When the reaction HCOOH* → COOH* + H* on Ru(0001) precovered with 1.3 hfac per nm² (1.59 nm² cell, hfac: hexafluoroacetylacetonate) is calculated with optB88-vdW//rev-vdW-DF2 (remark: the same calculation in rev-vdW-DF2 missed its lab check on clean surfaces' barriers; any barrier to entering the layer is left out), the apparent activation energy relative to the gas-phase reactant is -0.66 eV.

When a Zn atom (bonded to 4 O; 2.48 Å from the defect) at interstitial H (charge -1; as a hydroxyl; nearest metals Zn at 2.3 Å, Zn at 2.3 Å, Zn at 2.5 Å, Zn at 2.5 Å and In at 2.6 Å) in a-InZnO (In:Zn = 1:5) is calculated with LAK on r2SCAN geometries (remark: such values missed their lab check; a learned potential made the glass; it may ionize in a larger cell; metals trap two of the electrons, and in HSE06 such forms are almost never as stable as charge +1; the sign means little, as η is near 1), the electric quadrupole interaction constant C_Q(⁶⁷Zn) is 17.2 MHz.

When an O atom (bonded to C; one of 2 alike) of intact adsorbed CoCp(CO)2 on bare TiN(100) (coverage 0.86 per nm²) is calculated with r2SCAN ΔSCF on r2SCAN+rVV10 geometries (remark: not checked against measurements; partly dissociated, with a bond stretched by over 18%), the initial-state part of the O 1s shift (relative to O bonded to C in gaseous CoCp(CO)2, after adding the adsorbate-free surface's work function) is -1.29 eV.

When HCOO* → CO2* + H* on Rh(100) is calculated with harmonic transition-state theory on r2SCAN+rVV10//rev-vdW-DF2 (remark: the same calculation in rev-vdW-DF2 missed its lab check on barriers), the log10 k_f(200 °C) in s⁻¹ is 8.9, the log10 k_f(300 °C) in s⁻¹ is 9.5, the log10 k_f(400 °C) in s⁻¹ is 9.9 and the 300 °C reverse rate constant per site at unit coverages, log10(k/s⁻¹) is 7.1.

When the Li_i defect in wurtzite ZnO (space group P63mc) (charge +1, C3v symmetry, atom: the defect's Li, with 3 O and 6 Zn as neighbours) is calculated with HSE06 at r2SCAN's lattice, the highest single-atom vibrational wavenumber with all other atoms frozen is 510 cm-1.

We ran transition-state theory on rev-vdW-DF2 with r2SCAN+rVV10's prefactor on an adsorbed Mo monomer on ML 1T-SnS2 (remark: the same calculation in r2SCAN+rVV10 missed its lab check on barriers) and found that its Γ_hop per path in the easiest direction at 25 °C is 1.2e-10 s⁻¹, its Γ_hop per path in the easiest direction at 100 °C is 5e-06 s⁻¹, its Γ_hop per path in the easiest direction at 250 °C is 0.91 s⁻¹ and its Γ_hop per path in the easiest direction at 400 °C is 760 s⁻¹.

When the reaction Si3H8* → SiH3SiHSiH3* + H* on Co/Si-terminated CoSi(100) precovered with 3.4 CH2CHCH2 per nm² (1.17 nm² cell) is calculated with r2SCAN+rVV10//rev-vdW-DF2 (remark: not checked against measurements; the layer rearranges into a higher form than its reference, and a lower one may exist; it may split as it lands; the slab's lower magnetic state isn't used), the energy of reaction with all species adsorbed separately is 0.23 eV.

When an intermediate of the gas-phase silylation Pt(acac)2 + SiH2Cl2 → Pt(SiHCl2)(acac) + Hacac (singlet, whose only reacting bonds are the old Pt-O and the new Pt-Si; Hacac: acetylacetone (enol), acac: acetylacetonate) is calculated with ωB97X-D3(BJ), the entropy relative to the separated reactants at 298 K and 1 bar is -160.3 J/(mol K), the bond length d_Pt–H of the additional bond between the two reacting species is 1.54 Å, the bond order (Mayer) of the additional Pt···H bonding interaction between the reactants is 0.87 and the sum of Hirshfeld atomic charges Σq over the fragment from reactant 1 is 0.14 e.

When hexagonal wurtzite ZnO with 8.33% anion-site S doping (fully relaxed Zn48O44S4 supercell) is calculated with r2SCAN meta-GGA (remark: not checked against measurements), the ε_11^S (static, ⊥ c) is 9.03 and the κ_33 (static, fixed strain) is 9.99.

We ran CCSD(T)//ωB97X-D3(BJ) on the gas-phase ion-pair formation e⁻ + InMe2(NMe3) → InMe2⁻ + NMe3⁺ + e⁻ (remark: not checked against measurements) and found that its thermochemical threshold at 0 K is 7.26 eV.

We ran rev-vdW-DF2 on the reaction Ni(CH2CHCH2)(Cp)* → Ni(CH2CHCH2)* + (Cp)* on Ni-terminated δ-Ni2Si(100) (axes b < a < c) precovered with 2.9 N(CH3)2 per nm² (1.05 nm² cell) (remark: the barrier may be too high, as the path starts above the reactants' lowest state; the layer rearranges into a higher form than its reference, and a lower one may exist) and found that its d_TS(Ni-C), breaking bond is 2.99 Å, its transition-state imaginary-mode wavenumber with immobile slab atoms, sign dropped is 75 cm-1, its net Bader charge of the adsorbate at the transition state is -0.74 e and its ZPE correction to the forward barrier is 0.00 eV.

When the band of the bend of CH bonded to two C and Hf (mixed with the C-C stretch of CH bonded to two C and Hf; the 3rd highest in wavenumber of 6 such; 4 modes per cell) at the reacting site after the step O-H* + HfCp2Cl2 → O-Hf(C5H5)2Cl* + HCl on hydroxylated m-HfO2(-111) with 2.3 terminal and 2.3 bridging OH groups per nm² (slab model with a cell area of 1.3 nm²) is calculated with r2SCAN+rVV10 (remark: not checked against measurements; the product may have lower forms), the IR intensity per cell with the field normal to the surface is 2.0 km/mol.

When migration of the rhodium interstitial in Ti (space group P63/mmc) is calculated with r2SCAN meta-GGA (remark: not checked against measurements), the transition-state solution energy of Rh, highest saddle, vs. elemental bulk Rh is 0.77 eV.

When a Vac_Al-Zr_Al pair in w-AlN (charge -1, spin 1/2, about C1 symmetry, nucleus: Al with 4 N at 1.88 to 1.90 Å, 4.6 Å from the atom with the most spin) is calculated with HSE06 hybrid DFT, the ²⁷Al C_Q is 2.28 MHz, the quadrupole asymmetry parameter is 0.26, the spin-up minus spin-down electron count in the atom's Voronoi cell is 0.004 electrons, the net s-electron spin within the atom's projector augmented-wave sphere is 0.001 electrons, the net p-electron spin within the atom's projector augmented-wave sphere is 0.002 electrons and the d-projected spin magnetization within the atom's PAW sphere is 0.001 electrons.

We ran optB88-vdW on rev-vdW-DF2 geometries on an ordered monolayer of the amine C10H6F17N (R-NH2 → RNH2*, R = 1H,1H,2H,2H-perfluorodecyl) on unmodified tantalum (110) (coverage 2.61 molecules nm⁻², 1 per surface cell) (remark: not checked against measurements; noisy by about 0.05 eV) and found that its work function of the bare surface is 4.99 eV.

When the gas-phase dissociative electron attachment e⁻ + Ti(OMe)4(SMe2) → Ti(OMe)3(SMe2) + OCH3⁻ is calculated with r2SCAN-D4//ωB97X-D3(BJ) (remark: not checked against measurements), the thermochemical threshold at 0 K is 2.68 eV.